AgNi₄La₂Sb₃ (P4̄m2, tetragonal) was studied in PBEsol+DMFT, where its maximum long-time d-shell magnetic moment in the paramagnetic phase equals 0.059 μ_B, its largest unscreened (instantaneous) d-shell local moment equals 0.956 μ_B and its quasiparticle mass renormalisation equals 1.237.

Ru substituting for Mg in MgC2 (P42/mnm) (25% Ru) was studied in PBEsol+DMFT, where its maximum long-time d-shell magnetic moment in the paramagnetic phase equals 0.550 μ_B and its largest unscreened (instantaneous) d-shell local moment equals 1.511 μ_B.

Within PBEsol+DMFT, Rh₂BaB₂ (I4/mmm, tetragonal) is found to have a maximum long-time d-shell magnetic moment in the paramagnetic phase of 0.000 μ_B, a largest unscreened (instantaneous) d-shell local moment of 1.217 μ_B and a quasiparticle mass renormalisation of 1.031.

Within PBEsol+DMFT, Bi_Fe in L21 FeCo₂Si (Bi doping level: 25%) is found to have a maximum long-time d-shell magnetic moment in the paramagnetic phase of 2.477 μ_B and a largest unscreened (instantaneous) d-shell local moment of 2.687 μ_B.